aluminium nitride, N-site C adjacent to Al-site Be, charge -1, spin 1/2, about C3v symmetry, nucleus: Al with 4 N at 1.88 to 1.90 Å, 4.32 Å from the atom with the most spin, mean of 6 alike | r2SCAN on HSE06 geometries (remark: the isotropic part lacks core polarization) | isotropic ²⁷Al hyperfine coupling a 1.18 MHz | axial ²⁷Al hyperfine coupling b (A∥ = a + 2b) 0.35 MHz
alpha-Al2O3 [R-3c], Ca on Al's site next to Cl on O's site, charge +2, spin 1, about C1 symmetry, nucleus: Al with 6 O at 1.78 to 2.24 Å, 2.24 Å from the atom with the most spin | r2SCAN on HSE06 geometries (remark: the isotropic part lacks core polarization) | isotropic ²⁷Al hyperfine coupling a -8.45 MHz | axial ²⁷Al hyperfine coupling b (A∥ = a + 2b) 0.16 MHz